DFT results

OH-terminated amorphous SiO2 (4.1 OH nm⁻²), Cl atom (in Cl2MoO; bonded to Mo; accepting an H bond from O; one of 2 alike) of the adsorbed product of the step O-H* + O-MoOCl3* → (O)2MoOCl2* + HCl (earlier: MoOCl4 binds at O-H and loses Cl as HCl), adsorbate coverage of 0.69 per nm² by HSE06 ΔSCF on r2SCAN+rVV10 geometries (remark: not checked against measurements; one small patch, and a learned potential made the glass; the surface is metastable, as it has a lower form; the product may have lower forms) → Cl 2p3/2 BE shift (reference: Cl attached to Mo in MoOCl4 vapor) -0.77 eV
CH2CCHC(CH2)OH(ads) on PtSi(011) (b < a < c setting) with outermost Si layer by RPBE//rev-vdW-DF2 (remark: the same calculation in rev-vdW-DF2 missed its lab check) → adsorption energy (negative values indicate binding) -1.99 eV, formation energy E_f with respect to gaseous CH4, H2O and H2 6.32 eV
gas-phase ion-pair formation e⁻ + SnH(OMe)2 → Sn(OMe)2⁺ (rearranged) + H⁻ + e⁻ by r2SCAN-D4//ωB97X-D3(BJ) (remark: not checked against measurements) → thermochemical threshold E_th(0 K) 8.61 eV
the gas-phase oxidative addition Ru(cymene) + H2O → RuH(cymene)(OH), cymene: p-cymene by ωB97M-V//ωB97X-D3(BJ) (ωB97X-V for some structures) (remark: this method missed its lab check on activation energies) → enthalpy of activation at 298 K (singlet pathway, from separated reactants) 27.7 kJ/mol
an O vacancy in amorphous In-Zn oxide (In:Zn = 5:1), 174-atom sample no. 5 by HSE06 + transition-state theory with r2SCAN prefactors (remark: a learned potential made the glass; not checked against measurements; corrected for the glass's own relaxation) → common logarithm of the defect's diffusion coefficient in cm² s⁻¹, charge state +2, 100 °C -14.8, common logarithm of the defect's diffusion coefficient in cm² s⁻¹, charge state +2, 200 °C -12.2, common logarithm of the defect's diffusion coefficient in cm² s⁻¹, charge state +2, 300 °C -10.5, common logarithm of the defect's diffusion coefficient in cm² s⁻¹, charge state +2, 400 °C -9.4
reaction Ru(C6H6)(chd)(g) + 12 (CH3)2NNH2(g) → Ru(s) + 12 CH3NCH2(g) + 12 HCN(g) + 19 H2(g), chd: 1,3-cyclohexadiene by ωB97M-V with measured sublimation enthalpies (remark: this method missed its lab check) → reaction enthalpy at 298 K 15.38 eV
AlN in the wurtzite structure, coherently strained (0001) film, -2% biaxial, one polarization domain by r²SCAN (remark: not checked against measurements) → elastic tensor component C11 447 GPa, elastic tensor component C12 169 GPa, elastic tensor component C13 108 GPa, elastic tensor component C33 443 GPa, elastic tensor component C44 115 GPa
AlHf (Cmcm, #63), Al_Hf-V_Hf pair by r²SCAN (remark: this method missed its lab check on diffusion in compounds; its lowest form is Al vacancy plus 2 × Al on Hf's site; a lower path may exist) → activation energy for migration along [100] 1.84 eV, E_a for diffusion ∥ a, including the formation energy, stoichiometric material at 300 °C 5.93 eV, migration barrier along the a axis relative to the lowest metastable state on the path 1.79 eV, migration barrier along b 2.19 eV, activation energy Q for diffusion ∥ b, defect formation energy plus migration barrier, stoichiometric compound at 300 °C 6.28 eV, transition-state energy for migration along the b axis, referenced to the unreconstructed defect 2.14 eV
Mo adatom on a free-standing 1H-MoSe2 monolayer containing a single top-layer Se vacancy by RPBE on r2SCAN+rVV10 geometries (remark: the same calculation in r2SCAN+rVV10 missed its lab check; the top is a crossing of two electronic states) → energy at the penetration transition state, referenced to the free atom -0.49 eV, E_TS for penetration vs. adatom on the pristine sheet -0.02 eV
AlRh (Pm-3m, #221), copper on an aluminum site at an antiphase domain boundary lying on (110), 1/2[1-11] translation, with the structure then moved off ideal parallel to the fault plane by r²SCAN → Bader charge of Cu at the site nearest the fault plane 0.05 e, shortest interatomic distance from Cu at the site adjacent to the fault plane (closest site) 2.58 angstrom, Q_Bader(Cu), far from the fault 0.14 e, d_NN(Cu) far from the fault 2.607 angstrom, relaxation volume Ω_rel in the bulk-like region distant from the fault -1.7 Å³
vacant O site in amorphous In–Ga–Zn oxide (In:Ga:Zn = 2:1:2), structure 4, 161 atoms per cell, E_F = E_C, μ = ½E(O2) by DD-PBE0 (remark: a learned potential made the glass; not checked against measurements) → E_f at the most stable site (q = 0) 2.19 eV
one Sn atom on a free-standing 1H-MoS2 sheet with an O impurity on one S site of the upper surface, adatom binding site reached from the lower side by r2SCAN+rVV10 → q_Bader(Sn) 0.38 e, Hirshfeld spin moment of Sn 1.28 μ_B, total spin moment of the cell 2 μ_B, shortest Sn-S distance 2.50 angstrom